cesium graphite (Fddd) by DFT-PBE -> ρ 2.915 g/cm³, ⟨dNN⟩ 1.650 Å, length of lattice vector a 4.973 Å, b 8.614 Å, lattice constant c 24.36 Å, mean Cs-site bond distance (CN = 12) 3.373 Å
ordered In₀.₇₅Ga₀.₂₅P (I4̄2m) by DFT-r2SCAN -> ρ 5.572 g/cm³, ⟨dNN⟩ 2.526 Å, length of lattice vector a 6.845 Å, lattice constant c 6.845 Å, mean P-site bond distance (CN = 2) 2.585 Å